Within vdW-DF3-opt2, a (001)-oriented ZrCuSi surface [Pnma] (14.4 Å film) is found to have a density of states N(E) averaged over approximately E$_{F}$ ± 0.2 eV of 0.673 states/eV per atom. a (100)-oriented SrNi$_{2}$Si surface [Pmmn] (7.9 Å film) was studied in DFT (LDA) (remark: doubtful), where its density of states N(E) averaged over approximately E$_{F}$ ± 0.2 eV equals 0.539 states/eV per atom. Within HISS, ZrTiB [Cm] is found to have a theoretical band gap of 0.0 eV. a (110)-oriented ZrNb$_{2}$Mo surface [P4/mmm] (4.6 Å film) was studied in DFT (LDA), where its electron work function equals 3.9 eV. a (100)-oriented Na$_{3}$LiWO$_{5}$ surface [P-1] (10.4 Å film) was studied in PET-OMAD-S (machine-learned potential), where its γ$_{surf}$ equals 0.9 J/m2. AgSn$_{5}$ [Fmmm] was studied in DFT-PBEsol, where its length of lattice vector a equals 9.604 Å, its lattice parameter b equals 9.604 Å and its unit cell dimension c equals 13.37 Å. CaHgI2 [R-3m] was studied in DFT-PBEsol (remark: doubtful: it relaxed to a cell whose proportions differ from the given one's by over 8%), where its mean atomic volume equals 40 Å³ per atom. Ti$_{3}$Au$_{4}$ [I4/mmm] was studied in DFT-r2SCAN, where its density of states N(E) averaged over approximately E$_{F}$ ± 0.4 eV equals 0.550 states/eV per atom, its spin polarization P close to the Fermi level equals 14.44 % and its maximum site-projected spin moment equals 0.526 μB. The Pt$_\text{Co}$ defect in Nb$_{2}$CoSi$_{2}$ [C2/m] (1 in 6) was studied in r2SCAN+rVV10, where its density of states N(E) averaged over approximately E$_{F}$ ± 0.4 eV equals 0.492 states/eV per atom. Within DFT-HSE06, Cd4HgSeTe4 [Imm2] is found to have an E$_{form}$ of -0.5 eV atom⁻¹. The Hg$_\text{In}$ defect (site 1 of 4) in In$_{4}$Al$_{3}$PAs$_{6}$ [R3m] (1 in 12) was studied in DFT-PBEsol (remark: doubtful: it relaxed to a cell whose proportions differ from the given one's by over 8%), where its total spin magnetic moment of the cell equals 0.151 μB and its maximum site-projected spin moment equals 0.020 μB. Within DFT-HSE06, a (100) film of Ca$_{3}$Mg$_{2}$Zn$_{2}$ (about 11 Å thick (on the ordered crystal's own axes), with Al for the outermost Mg) is found to have a theoretical band gap of 0.0 eV. Within DFT-r2SCAN, the S$_\text{Te}$ defect (next to 2 Pb and 4 Sn) in PbSnSeTe [P2/m] (6.25% S) is found to have a length of lattice vector a of 7.673 Å, a lattice parameter b of 4.446 Å, a unit cell dimension c of 7.681 Å, a mean distance between the dopant and its 6 nearest neighbours of 3.045 Å and a lattice volume change on a per-atom basis of -0.011 %. Within PET-OMAD-S (machine-learned potential), InSbTe4 [C2/m] (remark: without LO-TO splitting) is found to have a top zone-centre optical mode of 157 cm-1. ordered Mo$_{0.5}$W$_{0.5}$O$_{3}$ [P-1] was studied in rev-vdW-DF2, where its energy of mixing ΔE$_{mix}$ (reference states: MoO$_{3}$ and WO$_{3}$, both in space group P21/m) equals 3.098 meV/atom. Within DFT-r2SCAN, the Bi$_\text{Ge}$ defect (site 2 of 2) in ordered Sn$_{0.25}$Ge$_{0.75}$O$_{2}$ [C2] (1 in 6) is found to have a substitutional energy of 3.5 eV. A sheet of InSnCrF6 [P3] (1 layer) was studied in HSEsol, where its theoretical band gap equals 4.2 eV. Within DFT-HSE06, a (11-20)-oriented KLiS surface [P6$_{3}$/mmc] (8.3 Å film) is found to have a γ$_{surf}$ of 0.5 J/m2. Fe$_{6}$Co$_{2}$N [I4/mmm] was studied in PBEsol+DMFT, where its largest long-lived d-shell local moment in the paramagnetic state equals 2.136 μB and its maximum instantaneous local moment of a d shell equals 2.544 μB. Within MACE-MPA-0 (machine-learned potential), the (11-20) surface of NbAuAl [P63/mmc] (4.4 Å film) is found to have a γ$_{surf}$ of 1.3 J/m2. The Cu$_\text{Zn}$ defect in PbSn$_{2}$ZnS$_{4}$ [P1] (1 in 4) was studied in rev-vdW-DF2, where its theoretical maximum bandgap in the neighbourhood of the Fermi energy equals 0.870 eV and its theoretical HOMO-LUMO energy gap ΔE$_{HL}$ equals 0.000 eV. a (10-10)-oriented YSc$_{2}$Pd$_{4}$In surface [R-3m] (4.0 Å film) was studied in DFT-r2SCAN, where its electron work function equals 3.3 eV. Within DFT-PBEsol, the (001) surface of Sr5Ga2 [C2/c] (12.1 Å film) is found to have an electron work function of 2.8 eV. Ir substituting for Ti in NiAs-type TiSe [P63/mmc] (1 in 18) was studied in MS1 (remark: doubtful: it includes the strain energy of another functional's geometry), where its substitutional energy equals 3.4 eV. The Ti$_\text{V}$ defect in Zr$_{3}$VN$_{4}$ [R-3m] (1 in 4) was studied in DFT-PBEsol, where its density of states N(E) averaged over approximately E$_{F}$ ± 0.4 eV equals 0.436 states/eV per atom and its spin polarization P close to the Fermi level equals 5.33 %. Within DFT (LDA), FeNiB [Ima2] is found to have a density of states N(E) averaged over approximately E$_{F}$ ± 0.4 eV of 0.848 states/eV per atom, a spin polarization P close to the Fermi level of -38.48 % and a maximum site-projected spin moment of 1.792 μB. Within DFT-r2SCAN, a (100)-oriented Cd$_{2}$HgS$_{2}$Te surface [I-4m2] (10.8 Å film) is found to have an ionisation energy of 5.5 eV. a (100)-oriented CaAg$_{2}$Ga$_{2}$ surface [P4/nmm] (6.4 Å film) was studied in GAM (remark: doubtful: it includes the strain energy of another functional's geometry), where its γ$_{surf}$ equals 0.6 J/m2. a (001)-oriented CaZnO$_{2}$ surface [Pnma] (10.7 Å film) was studied in DFT-PBEsol, where its CBM depth below vacuum equals 4.1 eV. Within DFT-HSE06, the neutral In$_\text{Ga}$ defect in In$_{4}$Ga$_{2}$P$_{3}$As$_{3}$ [P-4m2] (24-atom cell) is found to have a theoretical maximum bandgap in the neighbourhood of the Fermi energy of 1.116 eV and a theoretical HOMO-LUMO energy gap ΔE$_{HL}$ of 1.116 eV. Ni$_{2}$SeTe$_{2}$ [P-1] was studied in DFT-r2SCAN, where its mean atomic volume equals 21 Å³ per atom. a (101)-oriented tetragonal VIr surface (4.4 Å film) was studied in DFT-HSE06 (remark: doubtful: it includes the strain energy of another functional's geometry), where its γ$_{surf}$ equals 2.5 J/m2.